Relaxed structures from a DFT study of the etch step (*N)2Si(OH)2 + H2O(g) + H2O(g) → (*N)Si(OH)3 + *NH + H2O(g) (H2O breaking the Si-N back bond, with a second H2O as the proton's relay; once the site has reacted with 1 H2O; the site also has a dative bond to *NH2) on β-Si3N4(0001) with 6.0 OH and 6.0 NH per nm²

They can include metastable forms, forms that only their symmetry keeps from distorting, and reference structures, such as a clean host or a free molecule. Many lattices were held, and may come from another functional. Learned potentials proposed many of the starting structures, and made any amorphous part.

A slab (42 H, 60 N, 12 O and 45 Si atoms), relaxed in r2SCAN+rVV10 with the first 60 atoms held:
159
Lattice="13.1581 0 0 -6.5791 11.3953 0 0 0 25" pbc="T T F"
H 10.907 0.976 6
H 6.859 1.361 6
H 1.971 1.461 6
H 4.328 4.775 6
H 0.28 5.159 6
H 8.55 5.26 6
H -2.251 8.573 6
H 6.859 8.958 6
H 1.971 9.058 6
H 4.546 1.866 6.36
H -0.657 2.727 6.36
H 9.269 3.005 6.359
H -2.033 5.664 6.36
H 5.922 6.525 6.36
H 2.689 6.803 6.359
H 4.546 9.463 6.36
H -0.657 10.323 6.36
H -3.89 10.602 6.359
N 8.772 0 7.197
Si 10.487 0.212 7.197
Si 7.731 1.379 7.197
Si 1.52 2.207 7.197
N -0.203 2.392 7.197
N 4.609 2.426 7.197
N 8.752 2.779 7.197
N 2.193 3.798 7.197
Si 3.908 4.011 7.197
Si 1.152 5.177 7.197
Si 8.099 6.006 7.197
N -1.97 6.225 7.197
N 6.376 6.191 7.197
N 2.173 6.577 7.197
N -4.386 7.597 7.197
Si -2.672 7.809 7.197
Si 7.731 8.975 7.197
Si 1.52 9.804 7.197
N -0.203 9.989 7.197
N 4.609 10.023 7.197
N -4.406 10.375 7.197
N 4.386 0 8.649
N 10.985 1.02 8.649
N 1.97 1.372 8.649
N 6.783 1.406 8.649
Si 5.059 1.591 8.649
Si -1.152 2.42 8.649
Si 9.251 3.586 8.649
N -2.193 3.799 8.649
N 4.406 4.818 8.649
N 0.203 5.205 8.649
N 8.549 5.171 8.649
Si -1.52 5.389 8.649
Si 5.427 6.218 8.649
Si 2.672 7.384 8.649
N 4.386 7.597 8.649
N -2.173 8.617 8.649
N 1.97 8.969 8.649
N 6.782 9.003 8.649
Si 5.059 9.188 8.649
Si -1.152 10.017 8.649
Si -3.908 11.183 8.649
Si 10.504 0.195 10.104
Si 7.745 1.377 10.09
N -0.222 2.409 10.102
N 4.621 2.412 10.092
N 8.761 2.782 10.09
N 2.19 3.78 10.124
Si 3.905 3.993 10.093
Si 1.163 5.171 10.093
Si 8.074 6.008 10.097
N -1.966 6.219 10.087
N 6.35 6.185 10.103
N 2.181 6.581 10.09
N 8.77 7.595 10.122
Si -2.669 7.802 10.095
Si 7.746 8.993 10.093
Si 1.505 9.8 10.099
N -0.219 9.994 10.1
N 4.624 10.006 10.102
N -4.389 10.391 10.101
N 2.207 11.388 10.123
Si 1.511 2.183 10.16
N 6.817 1.404 11.539
Si -1.214 2.446 11.505
Si 9.218 3.606 11.546
N 4.369 4.798 11.547
N 0.216 5.207 11.539
N 8.488 5.163 11.548
Si -1.503 5.4 11.538
Si 2.668 7.388 11.549
N -2.159 8.586 11.549
N 1.941 8.959 11.547
N 6.803 9.006 11.542
N 11.018 0.994 11.573
N 1.877 1.352 11.643
Si 5.096 1.596 11.553
N 10.926 3.827 11.597
Si 5.396 6.18 11.563
N 4.387 7.586 11.647
Si 5.085 9.164 11.553
Si -1.171 10.009 11.561
Si -3.922 11.213 11.577
N 4.386 0.011 11.654
N 4.658 2.481 12.941
N 2.204 6.499 12.945
N -4.352 10.245 12.938
Si 10.49 0.183 13.029
Si 7.744 1.341 13.006
N -0.3 2.66 13.011
N 8.78 2.71 12.952
Si 3.823 3.967 12.989
Si 1.181 5.126 13.001
Si 8.09 5.982 13.023
N -2.019 6.232 12.953
N 6.385 6.191 12.981
Si -2.695 7.807 13.008
Si 7.743 8.906 12.996
Si 1.534 9.799 13.013
N -0.169 10.015 12.969
N 4.563 9.996 12.965
N 2.208 11.378 13.143
N 2.129 3.709 13.17
N 8.769 7.55 13.15
Si 1.448 1.998 13.316
H -0.415 3.614 13.371
H 4.154 1.858 13.596
H 9.535 2.674 13.636
H -2.48 5.605 13.614
H 2.971 6.426 13.613
H 6.085 6.915 13.636
H 4.056 9.371 13.595
H -3.611 10.211 13.636
H -0.466 10.738 13.627
H -0.863 2.153 13.702
H -5.571 11.242 13.822
O 0.495 0.663 13.956
H -0.558 5.858 14.116
H 6.013 1.943 14.176
H 5.218 5.158 14.213
H 1.856 8.008 14.241
H -1.314 8.989 14.224
H 5.995 9.516 14.159
O 6.76 1.325 14.307
O 2.741 1.508 14.339
H 8.401 4.199 14.258
O 4.296 4.856 14.306
O 8.611 5.144 14.324
O 0.148 5.203 14.266
O -2.225 8.659 14.32
O 6.751 8.913 14.296
O 2.056 8.957 14.312
O 11.029 0.969 14.359
H 11.969 0.714 14.535
H 2.467 0.805 14.931
O 0.542 2.845 15.606
H 3.183 4.741 15.787
H 1.108 3.594 15.89
H 0.801 2.11 16.169
O 2.422 4.768 16.394
H 2.794 4.821 17.279

A slab (42 H, 60 N, 12 O and 45 Si atoms), relaxed in r2SCAN+rVV10 with the first 60 atoms held:
159
Lattice="13.1581 0 0 -6.5791 11.3953 0 0 0 25" pbc="T T F"
H 10.907 0.976 6
H 6.859 1.361 6
H 1.971 1.461 6
H 4.328 4.775 6
H 0.28 5.159 6
H 8.55 5.26 6
H -2.251 8.573 6
H 6.859 8.958 6
H 1.971 9.058 6
H 4.546 1.866 6.36
H -0.657 2.727 6.36
H 9.269 3.005 6.359
H -2.033 5.664 6.36
H 5.922 6.525 6.36
H 2.689 6.803 6.359
H 4.546 9.463 6.36
H -0.657 10.323 6.36
H -3.89 10.602 6.359
N 8.772 0 7.197
Si 10.487 0.212 7.197
Si 7.731 1.379 7.197
Si 1.52 2.207 7.197
N -0.203 2.392 7.197
N 4.609 2.426 7.197
N 8.752 2.779 7.197
N 2.193 3.798 7.197
Si 3.908 4.011 7.197
Si 1.152 5.177 7.197
Si 8.099 6.006 7.197
N -1.97 6.225 7.197
N 6.376 6.191 7.197
N 2.173 6.577 7.197
N -4.386 7.597 7.197
Si -2.672 7.809 7.197
Si 7.731 8.975 7.197
Si 1.52 9.804 7.197
N -0.203 9.989 7.197
N 4.609 10.023 7.197
N -4.406 10.375 7.197
N 4.386 0 8.649
N 10.985 1.02 8.649
N 1.97 1.372 8.649
N 6.783 1.406 8.649
Si 5.059 1.591 8.649
Si -1.152 2.42 8.649
Si 9.251 3.586 8.649
N -2.193 3.799 8.649
N 4.406 4.818 8.649
N 0.203 5.205 8.649
N 8.549 5.171 8.649
Si -1.52 5.389 8.649
Si 5.427 6.218 8.649
Si 2.672 7.384 8.649
N 4.386 7.597 8.649
N -2.173 8.617 8.649
N 1.97 8.969 8.649
N 6.782 9.003 8.649
Si 5.059 9.188 8.649
Si -1.152 10.017 8.649
Si -3.908 11.183 8.649
Si 10.498 0.193 10.099
Si 7.742 1.376 10.088
N -0.221 2.407 10.099
N 4.62 2.414 10.086
N 8.761 2.778 10.086
Si 3.908 3.99 10.09
Si 1.168 5.17 10.091
Si 8.081 6.012 10.094
N -1.963 6.216 10.088
N 6.357 6.191 10.095
N 2.18 6.583 10.094
N -4.384 7.598 10.121
Si -2.665 7.803 10.097
Si 7.749 8.999 10.092
Si 1.498 9.804 10.097
N -0.224 9.995 10.1
N 4.623 10.007 10.099
N -4.396 10.401 10.105
N 2.202 11.388 10.117
Si 1.51 2.162 10.202
N 2.192 3.777 10.178
N 6.809 1.407 11.532
Si 5.086 1.585 11.542
Si -1.214 2.428 11.496
Si 9.218 3.598 11.541
N 4.384 4.816 11.529
N 0.218 5.198 11.541
N 8.493 5.156 11.54
Si -1.515 5.388 11.535
Si 5.408 6.206 11.549
Si 2.669 7.409 11.545
N 1.934 8.968 11.546
N 6.8 8.988 11.535
N 4.375 0.009 11.643
N 11.004 0.988 11.566
N 10.929 3.814 11.593
N 4.385 7.594 11.64
N -2.148 8.575 11.551
Si 5.088 9.171 11.551
Si -1.183 10.011 11.561
Si -3.943 11.228 11.598
N 1.856 1.364 11.705
N 4.642 2.475 12.922
N 8.772 2.708 12.947
N -2.027 6.217 12.949
N 2.194 6.54 12.948
N -4.347 10.197 12.914
Si 10.471 0.178 13.02
Si 7.728 1.343 13.002
N -0.321 2.616 13.009
Si 3.936 4.006 12.983
Si 1.144 5.21 13.002
Si 8.097 5.969 13.018
N 6.397 6.202 12.962
Si -2.693 7.806 13.013
Si 7.747 8.877 12.986
Si 1.52 9.805 13.014
N -0.181 10.018 12.969
N 4.545 9.993 12.957
N 2.192 11.383 13.135
N 8.777 7.527 13.151
H -0.397 3.574 13.363
N 2.188 3.803 13.353
H 4.044 1.85 13.522
Si 1.333 1.87 13.563
H 9.524 2.669 13.634
H -2.516 5.594 13.594
H 2.941 6.465 13.639
H 6.101 6.921 13.625
H 4.048 9.364 13.589
H -0.484 10.734 13.632
H -0.956 2.147 13.674
H -3.697 10.298 13.689
H -5.634 11.094 13.844
O 0.373 0.477 13.92
H 5.97 1.923 14.134
H -0.639 5.828 14.081
O 2.81 1.195 14.18
H 8.385 4.178 14.249
H 5.325 5.175 14.181
H -1.304 8.973 14.23
H 6.004 9.489 14.167
O 6.737 1.335 14.296
O 4.41 4.859 14.297
O 8.6 5.123 14.319
O 0.105 5.213 14.253
H 1.815 8.058 14.343
O -2.204 8.621 14.335
O 6.748 8.87 14.282
O 2.05 8.997 14.331
O 11.022 0.959 14.351
H 2.234 3.972 14.385
H 11.957 0.637 14.486
H 2.771 1.316 15.136
O 0.99 2.554 15.18
H 0.487 1.913 15.69
H 1.548 4.124 16.143
O 2.153 4.888 16.123
H 2.981 4.578 16.504

A slab (42 H, 60 N, 12 O and 45 Si atoms), relaxed in r2SCAN+rVV10 with the first 60 atoms held:
159
Lattice="13.1581 0 0 -6.5791 11.3953 0 0 0 25" pbc="T T F"
H 10.907 0.976 6
H 6.859 1.361 6
H 1.971 1.461 6
H 4.328 4.775 6
H 0.28 5.159 6
H 8.55 5.26 6
H -2.251 8.573 6
H 6.859 8.958 6
H 1.971 9.058 6
H 4.546 1.866 6.36
H -0.657 2.727 6.36
H 9.269 3.005 6.359
H -2.033 5.664 6.36
H 5.922 6.525 6.36
H 2.689 6.803 6.359
H 4.546 9.463 6.36
H -0.657 10.323 6.36
H -3.89 10.602 6.359
N 8.772 0 7.197
Si 10.487 0.212 7.197
Si 7.731 1.379 7.197
Si 1.52 2.207 7.197
N -0.203 2.392 7.197
N 4.609 2.426 7.197
N 8.752 2.779 7.197
N 2.193 3.798 7.197
Si 3.908 4.011 7.197
Si 1.152 5.177 7.197
Si 8.099 6.006 7.197
N -1.97 6.225 7.197
N 6.376 6.191 7.197
N 2.173 6.577 7.197
N -4.386 7.597 7.197
Si -2.672 7.809 7.197
Si 7.731 8.975 7.197
Si 1.52 9.804 7.197
N -0.203 9.989 7.197
N 4.609 10.023 7.197
N -4.406 10.375 7.197
N 4.386 0 8.649
N 10.985 1.02 8.649
N 1.97 1.372 8.649
N 6.783 1.406 8.649
Si 5.059 1.591 8.649
Si -1.152 2.42 8.649
Si 9.251 3.586 8.649
N -2.193 3.799 8.649
N 4.406 4.818 8.649
N 0.203 5.205 8.649
N 8.549 5.171 8.649
Si -1.52 5.389 8.649
Si 5.427 6.218 8.649
Si 2.672 7.384 8.649
N 4.386 7.597 8.649
N -2.173 8.617 8.649
N 1.97 8.969 8.649
N 6.782 9.003 8.649
Si 5.059 9.188 8.649
Si -1.152 10.017 8.649
Si -3.908 11.183 8.649
N 8.777 0.001 10.103
Si 10.491 0.19 10.092
Si 7.74 1.383 10.088
N -0.221 2.405 10.098
N 4.614 2.413 10.089
N 8.763 2.782 10.089
Si 3.909 3.993 10.097
Si 1.166 5.165 10.092
Si 8.083 6.011 10.096
N -1.965 6.209 10.092
N 6.36 6.195 10.094
N 2.176 6.582 10.089
N -4.38 7.596 10.125
Si -2.66 7.801 10.1
Si 7.749 8.994 10.091
Si 1.498 9.815 10.092
N -0.223 9.996 10.1
N 4.624 10.01 10.097
N -4.386 10.389 10.095
Si 1.509 2.157 10.205
N 2.193 3.772 10.179
N 6.805 1.42 11.532
Si 5.083 1.593 11.548
Si -1.226 2.414 11.48
Si 9.217 3.597 11.547
N 4.399 4.822 11.534
N 0.214 5.185 11.543
N 8.496 5.157 11.544
Si -1.512 5.385 11.542
Si 5.41 6.216 11.55
Si 2.666 7.43 11.526
N 1.948 8.993 11.537
N 6.804 8.991 11.536
N 4.388 0.01 11.64
N 10.995 0.983 11.559
N 10.933 3.807 11.61
N 4.385 7.603 11.634
N -2.129 8.562 11.554
Si 5.091 9.179 11.552
Si -1.173 10.005 11.566
Si -3.925 11.196 11.588
N 1.828 1.316 11.706
N 4.626 2.482 12.934
N 2.137 6.605 12.907
N -4.289 10.152 12.882
Si 10.457 0.179 13.014
Si 7.723 1.343 13
N -0.316 2.536 12.993
N 8.765 2.71 12.953
Si 3.942 4.035 13
Si 1.175 5.231 12.982
Si 8.097 5.969 13.022
N -2.005 6.21 12.969
N 6.399 6.21 12.964
Si -2.685 7.803 13.021
Si 7.762 8.885 12.981
Si 1.527 9.794 13.022
N -0.176 9.998 12.982
N 4.546 9.997 12.965
N 2.183 11.385 13.11
N 8.783 7.521 13.159
H -0.302 3.512 13.289
N 2.228 3.883 13.28
Si 1.273 1.666 13.523
H 4.019 1.855 13.508
H 9.518 2.66 13.637
H -2.521 5.589 13.596
H 6.102 6.925 13.63
H 4.022 9.371 13.579
H -0.472 10.723 13.64
H -1.004 2.133 13.656
H 2.771 6.667 13.699
H -3.677 10.297 13.678
O 0.276 0.342 13.89
H 5.959 1.912 14.135
H -0.606 5.77 14.124
H 5.973 9.465 14.1
O 2.765 1.098 14.157
H 8.386 4.17 14.24
H -1.294 8.971 14.226
O 10.969 1.002 14.343
O 6.729 1.326 14.292
H 2.103 3.678 14.289
O 4.423 4.861 14.343
O 8.596 5.116 14.322
O 0.167 5.182 14.287
H 5.346 5.158 14.262
O -2.188 8.608 14.347
O 6.76 8.909 14.28
H -5.805 11.013 14.28
O 2.124 9.08 14.357
H 11.879 0.665 14.555
H 1.941 8.181 14.665
H 2.737 1.248 15.11
O 1.108 2.458 15.106
H 0.317 2.962 15.313
H 3.194 5.899 15.656
O 2.464 6.518 15.817
H 1.674 5.963 15.859

A slab (42 H, 60 N, 12 O and 45 Si atoms), relaxed in r2SCAN+rVV10 with the first 60 atoms held:
159
Lattice="13.1581 0 0 -6.5791 11.3953 0 0 0 25" pbc="T T F"
H 10.907 0.976 6
H 6.859 1.361 6
H 1.971 1.461 6
H 4.328 4.775 6
H 0.28 5.159 6
H 8.55 5.26 6
H -2.251 8.573 6
H 6.859 8.958 6
H 1.971 9.058 6
H 4.546 1.866 6.36
H -0.657 2.727 6.36
H 9.269 3.005 6.359
H -2.033 5.664 6.36
H 5.922 6.525 6.36
H 2.689 6.803 6.359
H 4.546 9.463 6.36
H -0.657 10.323 6.36
H -3.89 10.602 6.359
N 8.772 0 7.197
Si 10.487 0.212 7.197
Si 7.731 1.379 7.197
Si 1.52 2.207 7.197
N -0.203 2.392 7.197
N 4.609 2.426 7.197
N 8.752 2.779 7.197
N 2.193 3.798 7.197
Si 3.908 4.011 7.197
Si 1.152 5.177 7.197
Si 8.099 6.006 7.197
N -1.97 6.225 7.197
N 6.376 6.191 7.197
N 2.173 6.577 7.197
N -4.386 7.597 7.197
Si -2.672 7.809 7.197
Si 7.731 8.975 7.197
Si 1.52 9.804 7.197
N -0.203 9.989 7.197
N 4.609 10.023 7.197
N -4.406 10.375 7.197
N 4.386 0 8.649
N 10.985 1.02 8.649
N 1.97 1.372 8.649
N 6.783 1.406 8.649
Si 5.059 1.591 8.649
Si -1.152 2.42 8.649
Si 9.251 3.586 8.649
N -2.193 3.799 8.649
N 4.406 4.818 8.649
N 0.203 5.205 8.649
N 8.549 5.171 8.649
Si -1.52 5.389 8.649
Si 5.427 6.218 8.649
Si 2.672 7.384 8.649
N 4.386 7.597 8.649
N -2.173 8.617 8.649
N 1.97 8.969 8.649
N 6.782 9.003 8.649
Si 5.059 9.188 8.649
Si -1.152 10.017 8.649
Si -3.908 11.183 8.649
Si 10.503 0.195 10.105
Si 7.743 1.377 10.09
Si 1.52 2.19 10.144
N -0.217 2.407 10.104
N 4.618 2.413 10.092
N 8.758 2.783 10.089
N 2.191 3.787 10.118
Si 3.908 3.997 10.096
Si 1.162 5.176 10.092
Si 8.072 6.008 10.097
N -1.969 6.216 10.088
N 6.348 6.189 10.106
N 2.184 6.583 10.094
N 8.769 7.595 10.122
Si -2.669 7.802 10.095
Si 7.742 8.989 10.096
Si 1.508 9.8 10.098
N -0.216 9.991 10.097
N 4.628 10.007 10.109
N -4.383 10.381 10.093
N 2.205 11.388 10.12
N 6.809 1.407 11.535
Si -1.216 2.444 11.505
Si 9.21 3.604 11.548
N 4.371 4.8 11.549
N 0.207 5.209 11.541
N 8.493 5.167 11.547
Si -1.512 5.397 11.539
N 1.94 8.957 11.545
N 4.399 0.003 11.647
N 11.008 1.002 11.568
N 1.927 1.35 11.606
Si 5.09 1.594 11.552
N 10.924 3.824 11.604
Si 5.396 6.188 11.572
Si 2.672 7.391 11.555
N -2.147 8.576 11.55
N 6.809 9.017 11.552
Si 5.089 9.186 11.579
Si -1.161 10 11.56
Si -3.9 11.193 11.559
N 4.389 7.6 11.668
N 4.633 2.472 12.945
N -4.311 10.237 12.929
Si 10.479 0.221 13.04
Si 7.733 1.341 13.002
N -0.295 2.633 13.017
N 8.755 2.721 12.953
Si 3.82 3.976 13
Si 1.181 5.12 12.986
Si 8.095 5.986 13.023
N -2.007 6.22 12.971
N 6.395 6.198 12.98
N 2.194 6.499 12.952
Si -2.684 7.801 13.014
Si 7.759 8.914 13.002
Si 1.536 9.8 13.008
N -0.169 10.006 12.972
N 4.571 10.039 12.99
N 2.117 3.705 13.135
N 8.781 7.55 13.15
N 2.195 11.377 13.123
Si 1.458 1.973 13.23
H -0.451 3.571 13.389
H 4.144 1.861 13.613
H 9.527 2.633 13.616
H -2.516 5.598 13.601
H 2.97 6.4 13.61
H 4.091 9.409 13.635
H -3.558 10.183 13.613
H -0.461 10.737 13.624
H -0.842 2.032 13.664
H 6.08 6.895 13.655
O 0.522 0.653 13.83
H -5.513 11.246 13.819
H -0.572 5.807 14.141
H 6.017 1.946 14.199
H 8.43 4.195 14.231
H 1.879 8.01 14.227
H -1.297 8.99 14.21
O 10.88 1.203 14.27
O 6.751 1.311 14.305
O 4.254 4.867 14.312
H 5.185 5.136 14.271
O 8.63 5.143 14.316
O 0.164 5.175 14.291
O -2.205 8.653 14.322
O 6.789 8.93 14.314
O 2.062 8.962 14.309
H 6.085 9.599 14.25
O 2.631 1.658 14.467
H 2.387 0.868 14.96
H 11.35 0.97 15.134
H 0.5 3.916 15.714
H 1.615 2.861 15.806
O 0.731 3.076 16.143
H -0.329 1.705 16.348
O 12.184 0.966 16.458
H 11.69 1.171 17.258

A slab (42 H, 60 N, 12 O and 45 Si atoms), relaxed in r2SCAN+rVV10 with the first 60 atoms held:
159
Lattice="13.1581 0 0 -6.5791 11.3953 0 0 0 25" pbc="T T F"
H 10.907 0.976 6
H 6.859 1.361 6
H 1.971 1.461 6
H 4.328 4.775 6
H 0.28 5.159 6
H 8.55 5.26 6
H -2.251 8.573 6
H 6.859 8.958 6
H 1.971 9.058 6
H 4.546 1.866 6.36
H -0.657 2.727 6.36
H 9.269 3.005 6.359
H -2.033 5.664 6.36
H 5.922 6.525 6.36
H 2.689 6.803 6.359
H 4.546 9.463 6.36
H -0.657 10.323 6.36
H -3.89 10.602 6.359
N 8.772 0 7.197
Si 10.487 0.212 7.197
Si 7.731 1.379 7.197
Si 1.52 2.207 7.197
N -0.203 2.392 7.197
N 4.609 2.426 7.197
N 8.752 2.779 7.197
N 2.193 3.798 7.197
Si 3.908 4.011 7.197
Si 1.152 5.177 7.197
Si 8.099 6.006 7.197
N -1.97 6.225 7.197
N 6.376 6.191 7.197
N 2.173 6.577 7.197
N -4.386 7.597 7.197
Si -2.672 7.809 7.197
Si 7.731 8.975 7.197
Si 1.52 9.804 7.197
N -0.203 9.989 7.197
N 4.609 10.023 7.197
N -4.406 10.375 7.197
N 4.386 0 8.649
N 10.985 1.02 8.649
N 1.97 1.372 8.649
N 6.783 1.406 8.649
Si 5.059 1.591 8.649
Si -1.152 2.42 8.649
Si 9.251 3.586 8.649
N -2.193 3.799 8.649
N 4.406 4.818 8.649
N 0.203 5.205 8.649
N 8.549 5.171 8.649
Si -1.52 5.389 8.649
Si 5.427 6.218 8.649
Si 2.672 7.384 8.649
N 4.386 7.597 8.649
N -2.173 8.617 8.649
N 1.97 8.969 8.649
N 6.782 9.003 8.649
Si 5.059 9.188 8.649
Si -1.152 10.017 8.649
Si -3.908 11.183 8.649
Si 10.502 0.191 10.101
Si 7.747 1.377 10.089
N -0.22 2.41 10.096
N 4.621 2.417 10.088
N 8.763 2.784 10.091
N 2.189 3.782 10.135
Si 3.907 3.996 10.096
Si 1.161 5.174 10.095
Si 8.074 6.01 10.098
N -1.964 6.219 10.088
N 6.348 6.185 10.105
N 2.179 6.582 10.093
N 8.772 7.594 10.121
Si -2.667 7.806 10.099
Si 7.745 8.991 10.097
Si 1.503 9.8 10.099
N -0.218 9.993 10.098
N 4.626 10.005 10.104
N -4.386 10.385 10.096
N 2.207 11.386 10.121
Si 1.512 2.183 10.155
N 6.82 1.41 11.536
Si 5.101 1.601 11.547
Si -1.221 2.444 11.488
Si 9.212 3.61 11.549
N 0.213 5.206 11.549
Si -1.511 5.405 11.541
N 1.937 8.959 11.549
N 6.809 9.007 11.549
N 4.395 0.018 11.634
N 11.015 0.994 11.567
N 1.883 1.339 11.629
N 10.925 3.828 11.603
N 4.361 4.807 11.55
N 8.489 5.169 11.551
Si 5.396 6.187 11.567
Si 2.669 7.392 11.552
N -2.149 8.585 11.552
Si 5.094 9.17 11.56
Si -1.17 10.013 11.562
Si -3.909 11.196 11.573
N 4.386 7.593 11.654
N 4.66 2.485 12.932
N -4.329 10.249 12.921
Si 10.482 0.193 13.027
Si 7.736 1.345 13.008
N -0.279 2.635 12.975
N 8.773 2.715 12.954
Si 3.833 3.97 12.998
Si 1.19 5.118 12.997
Si 8.089 5.998 13.025
N -2.018 6.233 12.965
N 6.384 6.197 12.985
N 2.206 6.493 12.95
Si -2.698 7.826 13.021
Si 7.755 8.945 13.012
Si 1.531 9.806 13.013
N -0.169 10.022 12.97
N 4.566 10.011 12.966
N 2.204 11.383 13.141
N 2.125 3.697 13.212
N 8.766 7.562 13.155
Si 1.497 1.945 13.279
H -0.397 3.592 13.306
H 4.093 1.843 13.538
H 9.526 2.677 13.64
H -2.529 5.611 13.594
H 2.982 6.41 13.609
H 6.086 6.925 13.637
H 4.075 9.385 13.607
H -0.473 10.737 13.634
H -0.852 2.135 13.663
H -3.73 10.414 13.725
O 0.48 0.779 14.107
H -0.605 5.828 14.069
H 5.99 1.922 14.175
H 5.212 5.163 14.229
H 1.864 8.01 14.227
H -1.302 8.986 14.241
H 6.024 9.566 14.177
O 11.004 1.008 14.348
O 6.752 1.322 14.305
O 2.769 1.375 14.264
H 8.392 4.211 14.259
O 4.29 4.856 14.319
O 0.139 5.212 14.273
O 8.621 5.153 14.32
O -2.202 8.635 14.343
O 6.763 8.945 14.312
O 2.058 8.96 14.309
H 1.047 0.152 14.566
H 11.942 0.774 14.565
H 2.921 1.918 15.091
H 0.277 4.18 15.735
H 3.61 3.754 15.908
O 3.2 2.981 16.324
O 0.483 3.41 16.297
H 2.265 3.234 16.471
H -0.093 3.47 17.065

A slab (42 H, 60 N, 12 O and 45 Si atoms), relaxed in r2SCAN+rVV10 with the first 60 atoms held:
159
Lattice="13.1581 0 0 -6.5791 11.3953 0 0 0 25" pbc="T T F"
H 10.907 0.976 6
H 6.859 1.361 6
H 1.971 1.461 6
H 4.328 4.775 6
H 0.28 5.159 6
H 8.55 5.26 6
H -2.251 8.573 6
H 6.859 8.958 6
H 1.971 9.058 6
H 4.546 1.866 6.36
H -0.657 2.727 6.36
H 9.269 3.005 6.359
H -2.033 5.664 6.36
H 5.922 6.525 6.36
H 2.689 6.803 6.359
H 4.546 9.463 6.36
H -0.657 10.323 6.36
H -3.89 10.602 6.359
N 8.772 0 7.197
Si 10.487 0.212 7.197
Si 7.731 1.379 7.197
Si 1.52 2.207 7.197
N -0.203 2.392 7.197
N 4.609 2.426 7.197
N 8.752 2.779 7.197
N 2.193 3.798 7.197
Si 3.908 4.011 7.197
Si 1.152 5.177 7.197
Si 8.099 6.006 7.197
N -1.97 6.225 7.197
N 6.376 6.191 7.197
N 2.173 6.577 7.197
N -4.386 7.597 7.197
Si -2.672 7.809 7.197
Si 7.731 8.975 7.197
Si 1.52 9.804 7.197
N -0.203 9.989 7.197
N 4.609 10.023 7.197
N -4.406 10.375 7.197
N 4.386 0 8.649
N 10.985 1.02 8.649
N 1.97 1.372 8.649
N 6.783 1.406 8.649
Si 5.059 1.591 8.649
Si -1.152 2.42 8.649
Si 9.251 3.586 8.649
N -2.193 3.799 8.649
N 4.406 4.818 8.649
N 0.203 5.205 8.649
N 8.549 5.171 8.649
Si -1.52 5.389 8.649
Si 5.427 6.218 8.649
Si 2.672 7.384 8.649
N 4.386 7.597 8.649
N -2.173 8.617 8.649
N 1.97 8.969 8.649
N 6.782 9.003 8.649
Si 5.059 9.188 8.649
Si -1.152 10.017 8.649
Si -3.908 11.183 8.649
Si 10.5 0.194 10.101
Si 7.742 1.378 10.09
Si 1.518 2.189 10.142
N -0.219 2.408 10.103
N 4.615 2.414 10.091
N 8.759 2.783 10.089
N 2.19 3.786 10.12
Si 3.907 3.998 10.096
Si 1.162 5.177 10.093
Si 8.071 6.009 10.098
N -1.97 6.214 10.086
N 6.345 6.19 10.109
N 2.185 6.583 10.097
N 8.772 7.592 10.12
Si -2.667 7.8 10.095
Si 7.744 8.985 10.1
Si 1.507 9.799 10.1
N -0.214 9.992 10.095
N 4.633 10.009 10.111
N -4.384 10.377 10.085
N 2.204 11.388 10.122
N 6.806 1.418 11.535
Si 5.088 1.593 11.548
Si -1.227 2.456 11.496
Si 9.204 3.607 11.548
N 0.205 5.203 11.54
N 8.482 5.165 11.549
Si -1.513 5.405 11.542
N -2.131 8.566 11.545
N 1.941 8.959 11.549
N 4.406 0.005 11.629
N 10.996 1.015 11.56
N 1.907 1.33 11.602
N 10.918 3.831 11.609
N 4.371 4.796 11.554
Si 5.394 6.189 11.576
Si 2.671 7.393 11.562
N 6.819 9.011 11.565
Si 5.098 9.189 11.582
Si -1.159 9.997 11.558
Si -3.89 11.18 11.551
N 4.39 7.604 11.677
N 4.612 2.457 12.947
N -4.249 10.195 12.88
Si 10.444 0.232 13.023
Si 7.718 1.349 13.005
N -0.298 2.613 13.01
N 8.75 2.72 12.952
Si 3.809 3.968 13.001
Si 1.177 5.108 12.987
Si 8.091 5.987 13.027
N -2.004 6.228 12.971
N 6.389 6.199 12.988
N 2.186 6.492 12.953
Si -2.689 7.812 13.014
Si 7.785 8.937 13.017
Si 1.536 9.794 13.016
N -0.17 10.003 12.971
N 4.609 10.097 12.958
N 2.109 3.687 13.132
N 8.778 7.543 13.144
N 2.175 11.382 13.128
H 0.001 0.129 13.224
Si 1.452 1.944 13.22
H -0.429 3.559 13.378
H 4.121 1.842 13.606
H 9.513 2.651 13.625
H -2.513 5.605 13.602
H 2.955 6.405 13.621
H -0.468 10.726 13.628
H -0.86 2.045 13.674
H 6.061 6.881 13.671
H -3.596 10.272 13.653
H 4.417 9.496 13.756
O 0.584 0.559 13.862
H -0.576 5.786 14.142
H 5.997 1.952 14.195
H 8.406 4.194 14.242
H -1.29 8.971 14.222
O 10.889 1.193 14.262
O 6.738 1.326 14.309
O 4.248 4.853 14.314
O 0.155 5.146 14.289
H 5.179 5.123 14.268
O 8.621 5.139 14.32
H 1.866 8.019 14.258
O -2.198 8.637 14.334
O 2.05 8.97 14.327
O 6.852 8.974 14.36
O 2.555 1.635 14.495
H 6.644 9.866 14.672
H 2.325 0.775 14.867
H 11.315 0.892 15.126
H 0.411 3.813 15.736
H 1.509 2.736 15.809
O 0.618 2.951 16.132
H -0.368 1.52 16.343
O 12.198 0.734 16.424
H 11.75 0.831 17.27
